pristine Ru(0001), band of the torsion of CH3 bonded to three Ru (mixed with the rock of CH3 bonded to three Ru; 3 modes per cell) at the reacting site after the step AlMe2* → AlMe* + Me* (earlier: AlMe3 monomer dissociates at its bond to Me), in-plane cell area of 1.0 nm² by DFT-PBEsol (remark: such values missed their lab check in r2SCAN+rVV10; one Me had left the Al atom beforehand, which the equation doesn't show; the product may have lower forms) => intensity-weighted average harmonic wavenumber 496 cm-1
beta-Si3N4 (P63/m), Al on Si's site next to Si on N's site, on the N site with 3 Si neighbours at a mean 1.74 Å, net spin 1 μB at charge -1 and 0 μB at charge -2 by HISS (remark: one charge is never the lowest (negative U); the pair isn't bound at some charges; such barriers missed their lab check, and real ones can be far lower) => classical barrier for electron capture at charge state -1 (configuration-coordinate diagram) 0.82 eV, nonradiative electron capture barrier in the Marcus approximation, charge state -1 before capture 0.49 eV, Marcus barrier for valence-band hole capture by the -2 charge state 2.07 eV
RuSi (Pm-3m), Br at a vacancy trap on the Ru sublattice, bromine with 8 Si and 4 Ru in its coordination shell by DFT-r2SCAN => energy quantum of the softest of the three localised bromine vibrations with the host held fixed 17 meV, Br vibrational energy ħω (middle of three modes, frozen host lattice) 18 meV, highest of the three localised-mode energies of bromine (frozen host) 20 meV
hydroxylated (101) face of α-cristobalite SiO2 with 4.9 OH nm⁻² present as single silanols, band of the O-H stretch of weakly hydrogen-bonded OH bonded to Si (2 modes per cell) at the reacting site before the step O-HfCl3* + H2O2 → O-HfCl2(OOH)* + HCl (earlier: HfCl4 binds at O-H and loses Cl as HCl), in-plane cell area of 1.6 nm² by r2SCAN+rVV10 (remark: such values missed their lab check in r2SCAN+rVV10; rough for a hydrogen-bonded group) => Morse estimate of the anharmonic vibrational wave number 3589 cm-1
GaN(0001), with three F for every four top Ga atoms, after replacing 1.9 N per nm² by 3 F each, reaction N(surface) + 3 HF(g) → 3 F(surface) + NH3(g), 1.05 nm² cell by rev-vdW-DF2//r2SCAN+rVV10 (remark: not checked against measurements; the polar slab has an unscreened field) => mean reaction energy between zero coverage and this coverage -2.33 eV, mean energy change of the reaction on going from 1.0 nm⁻² to this coverage -1.99 eV
NH2 adsorbed on the bare (111) facet of Au, adsorbed without dissociation, 0.86/nm² by r2SCAN+rVV10 (remark: the real surface's reconstruction is left out) => distortion energy of the surface on adsorption 0.30 eV, adsorbate deformation energy 0.03 eV, E_int between the deformed adsorbate and surface -2.08 eV, adsorption energy contribution from nonlocal vdW correlation -0.18 eV, change in zero-point energy upon adsorption 0.19 eV, highest-frequency harmonic mode of the adsorbate 3563 cm-1
H-terminated Si(110), those unreacted Si-H bonds that were held in place (9 per cell) around the step H* + H* → H2(g) (at two bonded surface atoms (Ge-H and Ge-H)), in-plane cell area of 1.3 nm² by finite-field PBEsol (remark: not checked against measurements; the product may have lower forms; each bond is taken as a local mode) => summed IR stretch intensity (after the step, E ⊥ surface) 65 km/mol
Me-amd adsorbed on Al-terminated NiAl(100), Me-amd: N,N'-dimethylacetamidinate by rev-vdW-DF2 => sum of net atomic Bader charges over the adsorbate -2.41 e, change in work function due to adsorption of one adsorbate per 1.0 nm² -0.65 eV, harmonic ν_max of the adsorbate 2997 cm-1
bare MgO(100), band of the symmetric Si-C stretch of CH3 bonded to Si (mixed with the Si-C stretch of CH3 bonded to Mg and Si; one mode per cell) at the reacting site after the step SiMe3(NMe2) → SiMe3* + NMe2*, 1.4 nm² cell by rev-vdW-DF2 (remark: not checked against measurements; the product may have lower forms) => IR band intensity per simulation cell (electric field along the surface normal) 1.1 km/mol
ZrO2(001) (monoclinic, clean surface), ordered monolayer of the carboxylic acid C11H5F17O2 (R-COOH → RCOO* + H*, R = 1H,1H,2H,2H-perfluorodecyl, H* on a surface anion), areal density 3.73 nm⁻², 1-molecule supercell by BEEF-vdW on rev-vdW-DF2 geometries (remark: this kind of calculation missed its lab check; such changes were mostly too negative; the surface may rebuild to a lower form; includes a rearrangement of the surface) => ΔΦ (vacuum level shift, no band bending) 0.39 eV
an O vacancy holding one H in amorphous In-Si oxide (In:Si = 5:1) by DFT-r2SCAN (remark: a learned potential made the glass; not checked against measurements; leaves out levels buried in the valence band; some of its traps are shallow in r2SCAN, and may ionise in a larger cell) => standard deviation over sites of the occupied Kohn-Sham defect level, charge -1 0.27 eV
reaction 2 Ni(iPr-dad)2(g) + 3 Al(CH3CH(CH2)CH3)3(g) → Ni2Al3(s) + 9 CH3C(CH2)CH3(g) + 8 CH3CCH(g) + 8 HCN(g) + 33/2 H2(g), iPr-dad: 1,4-diisopropyl-1,4-diazabutadiene by optB88-vdW//rev-vdW-DF2 (remark: this method missed its lab check, putting depositions too far uphill) => electronic reaction energy ΔE_r 35.56 eV, ΔG_rxn (200 °C, each gas at 1 bar) 3.69 eV, ΔG_rxn (300 °C, each gas at 1 bar) -1.85 eV, ΔG_rxn (400 °C, each gas at 1 bar) -7.42 eV
AlSb (F-43m), recoiling Al atom, bonded to 4 Sb, 144-atom cell at 0 K, kicked about 3° off [111], 3° from pointing at a bonded neighbour, on a line that passes 0.1 Å from the Sb atom 2.7 Å ahead, one trajectory after a recoil of 13.1 eV by r2SCAN molecular dynamics => primary knock-on atom (PKA) kinetic energy E_k at a simulation time of 3.5 fs 12.44 eV, primary knock-on atom (PKA) kinetic energy E_k at a simulation time of 4.69 fs 11.80 eV, primary knock-on atom (PKA) kinetic energy E_k at a simulation time of 7.2 fs 9.47 eV, primary knock-on atom (PKA) kinetic energy E_k at a simulation time of 11.94 fs 2.33 eV, primary knock-on atom (PKA) kinetic energy E_k at a simulation time of 15.8 fs 0.18 eV, primary knock-on atom (PKA) kinetic energy E_k at a simulation time of 24.23 fs 5.72 eV
bilayer of H-MoSeTe (Se-Mo-Te from the bottom) sliding from AbA BcB to AbA CaC stacking, atomic planes listed from the bottom, A/B/C for anions and a/b/c for cations by optB86b-vdW (remark: not checked against measurements; sensitive to the choice of valence shells) => interlayer binding energy (in AbA BcB stacking) 25.75 meV/Å², energy barrier to interlayer sliding away from AbA BcB stacking order 23.68 meV per unit cell, sliding barrier per area (out of AbA BcB stacking) 2.358 meV/Å², E_barrier for sliding from AbA CaC 14.83 meV per unit cell, peak interlayer shear stress (out of AbA BcB stacking) 578 MPa
a-InZnO (In:Zn = 1:5), O atom (bonded to 3 Zn; to 4 Zn without the defect; 2.44 Å from the defect) at an O vacancy (charge 0; the missing O was bonded to 4 Zn; nearest metals Zn at 1.6 Å, Zn at 1.8 Å, Zn at 1.8 Å, Zn at 2.2 Å and Zn at 2.7 Å) by HSE06 on r2SCAN geometries (remark: such values missed their lab check; a learned potential made the glass; it may ionize in a larger cell; the sign means little, as η is near 1) => ¹⁷O quadrupolar coupling constant C_Q -2.94 MHz
β-Ga2O3, complex of Si substituting for Ga and Zn substituting for Ga, charge +1, spin 1/2, on the Ga site with 4 O at a mean 1.84 Å and the Ga site with 4 O at a mean 1.84 Å, about C1 symmetry, nucleus: O with 3 Ga at 1.87 to 2.01 Å, 2.4 Å from the atom with the most spin by PBEsol on HSE06 geometries => a_iso(¹⁷O) -33.9 MHz, ¹⁷O anisotropic HFCC A_aniso (A∥ = A_iso + 2A_aniso) -39.7 MHz, quadrupolar coupling constant χ of oxygen-17 1.22 MHz, net unpaired spin inside the atomic Voronoi polyhedron 0.250 electrons
amorphous Ga-Zn oxide (Ga:Zn = 5:1), Ga atom (bonded to 4 O at 1.83 to 1.88 Å), defect-free, quenched sample 5 by HSE06 on r2SCAN geometries (remark: such values missed their lab check; a learned potential made the glass) => ⁷¹Ga QCC (C_Q) -7.7 MHz
amorphous Ga-Zn oxide (Ga:Zn = 2:1), Ga atom (bonded to 4 O; 3.13 Å from the defect) at an O vacancy holding two H (charge 0; as two H on metals; the missing O was bonded to 2 Ga and 1 Zn; nearest metals Ga at 1.7 Å, Ga at 1.9 Å, Zn at 2.0 Å, Zn at 3.0 Å and Ga at 3.1 Å) by HSE06 on r2SCAN geometries (remark: such values missed their lab check; a learned potential made the glass; the sign means little, as η is near 1) => ⁷¹Ga QCC (C_Q) -13.2 MHz
EtSH adsorbed on fluorinated bixbyite In2O3(111), with 10.1 F per nm², adsorbed without dissociation, 0.56/nm² by r2SCAN+rVV10 (remark: one of several forms of this termination) => distortion energy of the surface on adsorption 0.33 eV, adsorbate deformation energy 0.02 eV, E_int between the deformed adsorbate and surface -1.69 eV, adsorption energy contribution from nonlocal vdW correlation -0.29 eV
NiSi (Pnma), interstitial Sb diffusion, b is the shortest and c the longest lattice vector by DFT-r2SCAN (remark: not checked against measurements) => migration barrier E_m (∥ [010]) 1.94 eV, E_m (3D) 2.42 eV, highest saddle-point energy along the Sb diffusion path relative to bulk Sb 6.75 eV
gaseous InH2Br, name: bromodihydridoindium by binary-encounter-Bethe (BEB) theory on Hartree-Fock orbitals with an ωB97M-V threshold (remark: this method missed its lab check) => maximum total ionisation cross section by electron impact 8.92 Å²
one Ru adatom at the A step of Mg(0001), the step with a square microfacet by DFT-PBEsol (remark: the same calculation in r2SCAN+rVV10 missed its lab check on metal adatoms; the adatom is metastable, as it's lower once it enters or rearranges the surface) => step-foot adsorption energy, E_ads = E(slab+atom) − E(slab) − E(atom) -5.629 eV
gallium adatom on a free-standing trigonal-prismatic (2H) MoS2 monolayer by dielectric-dependent range-separated hybrid r2SCAN (remark: depends on the cell's size; such values missed their lab check) => (+/0) charge transition level above the VBM 1.98 eV, (+/0) charge transition level below the CBM 0.78 eV, charge-state transition energy E(+1/0) on the absolute vacuum scale -4.68 eV
a-InGaO (In:Ga = 1:5), O atom (of a hydroxyl; neighbours Ga at 1.85 Å (which has 4 O), In at 2.12 Å (6 O); H at 1.019 Å; 1.02 Å from the defect) at interstitial H (charge +1; as a hydroxyl; nearest metals Ga at 2.4 Å, Ga at 2.5 Å, In at 2.5 Å, Ga at 2.7 Å and Ga at 3.3 Å) by DFT-r2SCAN (remark: such values missed their lab check; a learned potential made the glass) => ¹⁷O quadrupolar coupling constant C_Q 6.32 MHz, EFG asymmetry parameter η 0.30
the reaction WOCl4* + Si* → WOCl3* + SiCl* on Si-terminated tetragonal WSi2(112) precovered with 14.5 Si per nm², 1.24 nm² cell by r2SCAN+rVV10//rev-vdW-DF2 (remark: the same calculation in rev-vdW-DF2 missed its lab check on clean surfaces' barriers; the surface itself rearranges; the layer rearranges into a lower form than its reference; the search may have missed a lower arrangement of the layer; only an estimate, as no saddle converged) => activation barrier with respect to the separately adsorbed reactants 1.18 eV, reverse barrier height, E_b,rev, from products at infinite separation on the surface 2.23 eV
metathesis reaction Ga(C2H5)(CH3)2 + Al(CH3)3 → Ga(CH3)3 + Al(C2H5)(CH3)2 in the gas phase by collision-limit rate theory on ωB97M-V//ωB97X-D3(BJ) (remark: not checked against measurements; no saddle was found, and the real rate may be far lower) => decadic logarithm of an upper limit on the reaction rate constant in cm³ per molecule per second at 100 °C in the high-pressure limit -10.1, decadic logarithm of an upper limit on the reaction rate constant in cm³ per molecule per second at 200 °C in the high-pressure limit -10.0, decadic logarithm of an upper limit on the reaction rate constant in cm³ per molecule per second at 300 °C in the high-pressure limit -9.9, decadic logarithm of an upper limit on the reaction rate constant in cm³ per molecule per second at 400 °C in the high-pressure limit -9.8
Hf2Si2O5N2 with an amorphous structure, reaction Si-O + HCl → Si-Cl + H-O of one molecule with one Si-O bond, attack on Si bonded to 2 O and 2 N, cleaving one typical 1.67 Å bond to O that bridges 2 Si at 129° by r2SCAN on r2SCAN+rVV10 geometries (remark: not checked against measurements; a learned potential made the glass; other bonds change too; the search is unsure in glasses with a metal) => pre-reactive complex energy relative to the separated reactants (free molecule and empty glass) 1.84 eV
the gas-phase ligand exchange Zr(N(CH3)2)4 + SiH2Cl2 → Zr(N(CH3)2)3Cl + SiH2ClN(CH3)2 by PW6B95-D3(BJ)//ωB97X-D3(BJ) (remark: not checked against measurements) => ΔH_r(T = 298 K) -100.7 kJ mol⁻¹
adlayer of Cp on Al/Cu-terminated η2-CuAl(001) (axes b < c < a), in-plane cell area 1.48 nm² by rev-vdW-DF2 => work function for an areal density of 2.7 adsorbates per nm² 3.94 eV, layer-averaged Bader charge of the adsorbates at a surface density of 2.7 nm⁻² -0.75 e, work function for an areal density of 3.4 adsorbates per nm² 4.25 eV, layer-averaged Bader charge of the adsorbates at a surface density of 3.4 nm⁻² -0.70 e, work function for an areal density of 4.1 adsorbates per nm² 4.47 eV, layer-averaged Bader charge of the adsorbates at a surface density of 4.1 nm⁻² -0.70 e
interstitial O near the interface of ZrO2/SiO2 on Si(001), 1.5 Å into the amorphous SiO2 from interface 3, the second interface of SiO2 with ZrO2, bonded to 1 O + 1 Si at charge 0, bonded to 2 Si at charge -2 by DFT-HSE06 (remark: one site in one model; one charge is only metastable; not converged with the cell's size; this method missed its lab check; includes rebonding) => mass-weighted distortion ΔQ (0/-2) 16.5 amu^½ Å
sinoite (Si2N2O), complex of P substituting for Si and P substituting for Si, most favourable atomic arrangement for each defect charge by DD-r2SCAN (remark: not checked against measurements) => lowest principal elastic dipole moment at charge -2 and E_F = E_v (positive sign: defect expands the lattice) 6.1 eV, middle eigenvalue of the elastic dipole tensor, charge state -2, E_F at the valence band maximum (positive for lattice expansion) 12.2 eV, largest elastic dipole eigenvalue at charge -2, Fermi energy at the valence-band maximum (positive if the lattice expands) 14.4 eV
hafnon (HfSiO4), As at an interstitial site, Δμ_i = 0 for all elements, relative to the elemental phases by DFT-HSE06 (remark: a lower state may be missing; an unsure finite-size correction; not checked against measurements) => formation energy in the +5 charge state with the Fermi level at the valence band maximum -6.37 eV